Calculated properties

At the DFT-HSE06 level, the (001) surface of BaMo3O10 (P21/c) (ending in O over O and Ba, from the bulk band edges) shows an electron affinity of 4.02 eV.
According to r²SCAN with HSE06 band edges, Fe on La's site in La2Si2O7 (P1) (site 1a at 0.06 0.53 0.48, in the growth that favours it most) (remark: further charges may be stable) has a formation energy with Fermi level in mid gap of 1.31 eV.